Simulation summary

r²SCAN+U gives β-MnB4O7 a phonon free energy Fph(50 K) of 121 meV/atom, a phonon free energy Fph(100 K) of 120 meV/atom, a phonon free energy Fph(200 K) of 117 meV/atom, a phonon free energy Fph(298 K) of 110 meV/atom, a phonon free energy Fph(600 K) of 63 meV/atom and a phonon free energy Fph(1000 K) of -46 meV/atom. r²SCAN+SOC predicts that electrons in Zn5SeS4 (I-4m2) has a peak thermoelectric power factor per relaxation time at room temperature of 1.7 ×10¹⁰ W/(m K² s), a peak thermoelectric power factor per relaxation time at 600 K of 4.7 ×10¹⁰ W/(m K² s) and a peak thermoelectric power factor per relaxation time at 900 K of 8.4 ×10¹⁰ W/(m K² s). r2SCAN predicts that KGeON (Pca21) (remark: signs depend on the cell's orientation) has a piezoelectric coefficient e15 of 0.04 C m⁻², a piezoelectric coefficient e24 of -0.07 C m⁻², a piezoelectric coefficient e31 of 0.04 C m⁻², a piezoelectric coefficient e32 of -0.16 C m⁻² and a piezoelectric coefficient e33 of 0.09 C m⁻². r²SCAN+SOC predicts that positive charge carriers (holes) in triclinic Rb2U3O14Te2 (P-1) has a S (300 K, doping 1e+18 cm⁻³) of 646 μV/K, a S (300 K, doping 1e+19 cm⁻³) of 448 μV/K, a S (300 K, doping 1e+20 cm⁻³) of 255 μV/K and a S (300 K, doping 1e+21 cm⁻³) of 84 μV/K.